{"formula": "Ti4HgPbC2", "sg": "P-6m2", "case": "(11-20)-oriented surface, 4.7 Å thick film", "xc": "r²SCAN", "WF [eV]": 3.54}